thermal ALD of iridium films on Ir(100) from the β-diketonate precursor Ir(acac)(CO)$_2$ with O$_2$ as the second reactant, doses: 10 Pa for 2 s then 100 Pa for 10 s, with 5 s purges, acac: acetylacetonate
functional: a mean-field microkinetic model on rev-vdW-DF2 (worse than guessing on published processes)
remark: this model missed its lab check; the model has no sink for the precursor's carbon, so any that stays limits growth; self-limited growth
net Ir growth per cycle (100 °C): 2.7 atoms/nm²
net Ir growth per cycle (200 °C): 2.6 atoms/nm²
net Ir growth per cycle (300 °C): 2.6 atoms/nm²